Calculated properties

With rev-vdW-DF2, we obtain for dissociation of adsorbed CH3N into CH3* and N* on Al-terminated RuAl(100) (remark: this method missed its lab check) an activation energy from the adsorbed reactant of 1.76 eV.

Calculations on the dissociation of adsorbed CH2CNH into adsorbed CH2CN and H on Cu(111) with rev-vdW-DF2 (remark: this method missed its lab check) yield an activation energy from the adsorbed reactant of 0.80 eV and an E_TS − E(gas-phase reactant) of 0.02 eV.

With rev-vdW-DF2, we obtain for the decomposition of adsorbed BOC(CH3)(CHC(CH3)(O)) to adsorbed acetylacetonate and adsorbed atomic boron on the (111) surface of rhodium (acac: acetylacetonate) (remark: this method missed its lab check; a much lower path may exist) an activation energy from the adsorbed reactant of 1.56 eV.

Calculations on the reaction SiCl3CH3* → SiCl2CH3* + Cl* on Si-terminated ZrSi2(021) (axes c < a < b) with r2SCAN+rVV10//rev-vdW-DF2 (remark: the same calculation in rev-vdW-DF2 missed its lab check; DFT didn't follow the whole path) yield an activation energy from the adsorbed reactant of 0.36 eV and an E_TS − E(gas-phase reactant) of -0.05 eV.

With RPBE//rev-vdW-DF2, we obtain for the dissociation of adsorbed CH2CHC(O)CHCHCCH into adsorbed CHCHC(O)CHCHCCH and H on Mo(110) an activation energy from the adsorbed reactant of 0.57 eV and an E_TS − E(gas-phase reactant) of -4.32 eV.

With rev-vdW-DF2, we obtain for the reaction Ru(PhEt)(chd)* → Ru(cyclo[C(CHCH3)CHCHCHCHCH])(chd)* + H* on Ru(0001) precovered with 0.6 PhEt per nm² (1.59 nm² cell, PhEt: ethylbenzene, chd: 1,3-cyclohexadiene) (remark: this method missed its lab check on clean surfaces' barriers) an activation energy from the adsorbed reactant of 0.31 eV and a ΔE_a,app (covered − clean), with gas-phase reference states of 0.31 eV.

With rev-vdW-DF2, we obtain for the reaction CHCHC* → CCHC* + H* on Si/Ti-terminated C54-TiSi2(131) (axes a < b < c) (remark: this method missed its lab check) an activation energy from the adsorbed reactant of 0.92 eV.

With rev-vdW-DF2, we obtain for Al/Co-terminated CoAl(110): AlH2(N(CH3)2)* -> AlH2* + N(CH3)2* (remark: this method missed its lab check) an activation energy from the adsorbed reactant of 1.01 eV and an E_TS − E(gas-phase reactant) of -2.54 eV.